[binary-encounter-Bethe (BEB) theory on Hartree-Fock orbitals with an ωB97M-V threshold] gaseous B(allyl)Cl2, name: (allyl)dichloroborane (remark: not checked against measurements): electron-impact ionization rate coefficient (Maxwellian electrons, kT = 2 eV) = 2.6e-16 m³/s, electron-impact ionization rate coefficient (Maxwellian electrons, kT = 3 eV) = 2.3e-15 m³/s, electron-impact ionization rate coefficient (Maxwellian electrons, kT = 5 eV) = 1.7e-14 m³/s, electron-impact ionization rate coefficient (Maxwellian electrons, kT = 10 eV) = 9.5e-14 m³/s
[binary-encounter-Bethe (BEB) theory on Hartree-Fock orbitals with an ωB97M-V threshold] gaseous TaCl3I, name: trichloroiodotantalum (remark: not checked against measurements; Hartree-Fock's electronic state may differ from DFT's): electron-impact ionization rate coefficient (Maxwellian electrons, kT = 2 eV) = 5.9e-16 m³/s, electron-impact ionization rate coefficient (Maxwellian electrons, kT = 3 eV) = 4.2e-15 m³/s, electron-impact ionization rate coefficient (Maxwellian electrons, kT = 5 eV) = 2.6e-14 m³/s, electron-impact ionization rate coefficient (Maxwellian electrons, kT = 10 eV) = 1.3e-13 m³/s
[binary-encounter-Bethe (BEB) theory on Hartree-Fock orbitals with an ωB97M-V threshold] gaseous WF6(NHMe2), name: (dimethylamine)hexafluorotungsten (remark: not checked against measurements; Hartree-Fock's electronic state may differ from DFT's): electron-impact ionization rate coefficient (Maxwellian electrons, kT = 2 eV) = 4.8e-17 m³/s, electron-impact ionization rate coefficient (Maxwellian electrons, kT = 3 eV) = 6.9e-16 m³/s, electron-impact ionization rate coefficient (Maxwellian electrons, kT = 5 eV) = 7.7e-15 m³/s, electron-impact ionization rate coefficient (Maxwellian electrons, kT = 10 eV) = 6.3e-14 m³/s
[binary-encounter-Bethe (BEB) theory on Hartree-Fock orbitals with an ωB97M-V threshold] gaseous PtH, name: platinum monohydride (remark: not checked against measurements; its ionization threshold is unsure; Hartree-Fock's electronic state may differ from DFT's): electron-impact ionization rate coefficient (Maxwellian electrons, kT = 2 eV) = 3e-16 m³/s, electron-impact ionization rate coefficient (Maxwellian electrons, kT = 3 eV) = 2.2e-15 m³/s, electron-impact ionization rate coefficient (Maxwellian electrons, kT = 5 eV) = 1.3e-14 m³/s, electron-impact ionization rate coefficient (Maxwellian electrons, kT = 10 eV) = 5.9e-14 m³/s
[binary-encounter-Bethe (BEB) theory on Hartree-Fock orbitals with an ωB97M-V threshold] gaseous disilazane (remark: not checked against measurements): electron-impact ionization rate coefficient (Maxwellian electrons, kT = 2 eV) = 2.2e-16 m³/s, electron-impact ionization rate coefficient (Maxwellian electrons, kT = 3 eV) = 2e-15 m³/s, electron-impact ionization rate coefficient (Maxwellian electrons, kT = 5 eV) = 1.4e-14 m³/s, electron-impact ionization rate coefficient (Maxwellian electrons, kT = 10 eV) = 7.4e-14 m³/s
[binary-encounter-Bethe (BEB) theory on Hartree-Fock orbitals with an ωB97M-V threshold] gaseous HfCl(NH2), name: amidochlorohafnium (remark: not checked against measurements; Hartree-Fock's electronic state may differ from DFT's; the spin-orbit correction may lower a closed shell slightly too much): electron-impact ionization rate coefficient (Maxwellian electrons, kT = 2 eV) = 1.1e-15 m³/s, electron-impact ionization rate coefficient (Maxwellian electrons, kT = 3 eV) = 5.5e-15 m³/s, electron-impact ionization rate coefficient (Maxwellian electrons, kT = 5 eV) = 2.5e-14 m³/s, electron-impact ionization rate coefficient (Maxwellian electrons, kT = 10 eV) = 9.7e-14 m³/s
[binary-encounter-Bethe (BEB) theory on Hartree-Fock orbitals with an ωB97M-V threshold] gaseous SiCl(OMe)3, name: chlorotrimethoxysilane (remark: not checked against measurements): electron-impact ionization rate coefficient (Maxwellian electrons, kT = 2 eV) = 2.1e-16 m³/s, electron-impact ionization rate coefficient (Maxwellian electrons, kT = 3 eV) = 2.1e-15 m³/s, electron-impact ionization rate coefficient (Maxwellian electrons, kT = 5 eV) = 1.7e-14 m³/s, electron-impact ionization rate coefficient (Maxwellian electrons, kT = 10 eV) = 1e-13 m³/s
[binary-encounter-Bethe (BEB) theory on Hartree-Fock orbitals with an ωB97M-V threshold] gaseous GeMe3(SMe), name: (methanethiolato)trimethylgermane (remark: not checked against measurements): electron-impact ionization rate coefficient (Maxwellian electrons, kT = 2 eV) = 6.6e-16 m³/s, electron-impact ionization rate coefficient (Maxwellian electrons, kT = 3 eV) = 4.6e-15 m³/s, electron-impact ionization rate coefficient (Maxwellian electrons, kT = 5 eV) = 2.8e-14 m³/s, electron-impact ionization rate coefficient (Maxwellian electrons, kT = 10 eV) = 1.4e-13 m³/s